Simulation summary

* Mn2IrSi in F-43m: PBEsol net spin moment 0.75 μB per atom